Simulation summary

- orthorhombic silicon(IV) selenide, neutral Se vacancy (V_Se), under +1.5% of biaxial strain in the (100) plane, 36-atom cell, Se-rich: MACE-MPA-0+D3(BJ) (machine-learned potential) energy of formation 2.6 eV
- TiIrSi2(100) in Pmn2_1, No. 31, 3.9 Å film: PBEsol WF 4.7 eV
- Y2PtZn in P4/mmm, (110) surface, 5.0 Å film: PBE mean distance to the closest neighbouring atom 2.858 Å, z_max − z_min of the slab's atomic positions 2.535 Å, shortest interatomic distance 2.798 Å
- SnSiO4 in P21212, (010) surface, 7.4 Å film: LDA valence band maximum below the vacuum level 7.3 eV